First-principles data

diffusion of the pair of substitutional Cu and a vacancy on Ni sites along the Σ3 (111)[1-10] symmetric tilt grain boundary in CsCl-type NiAl by DFT-PBEsol (remark: not checked against measurements) → energy of the defect at the boundary minus that of the same defect in bulk NiAl -0.40 eV